First-principles data

With r2SCAN+rVV10, we obtain for Pb₂InGaTe₅ in Cmc2₁ an E_f of -0.3 eV atom⁻¹.
Calculations on TiRuO₄ in P4/mmm with DFT (r2SCAN) yield an E_f of -2.0 eV atom⁻¹.
With r2SCAN+D4, we obtain for Bi₄As₂Te₃ in P3̄m1 an E_f of -0.1 eV atom⁻¹.
With DFT (r2SCAN), we obtain for BeHgGe₂As₄ in I4̄2m an E_f of -0.1 eV atom⁻¹.